According to MACE-MPA-0+D3(BJ) (machine-learned potential), Zn2Mg3O5 [R-3m] (-3% biaxial strain in the (0001) plane) has an energy relative to the unstrained cell of 20.07 meV/atom and a mean in-plane stress, positive in tension of -11.56 GPa. At the r2SCAN+D3(BJ) level, cinnabar-type HgSe [P3121] (+1.5% biaxial strain in the (10-10) plane) shows an energy relative to the unstrained cell of 1.442 meV/atom and a mean in-plane stress, positive in tension of 0.589 GPa. According to DFT-LDA, GeSiO4 [Cmmm] (+4.5% shear strain between [010] and [100]) has an energy relative to the unstrained cell of 4.404 meV/atom and a shear stress of 3.765 GPa. According to MACE-MPA-0+D3(BJ) (machine-learned potential), GaIn3Se3S [P3m1] (-1% biaxial strain in the (0001) plane) has an energy relative to the unstrained cell of 1.757 meV/atom and a mean in-plane stress, positive in tension of -1.021 GPa.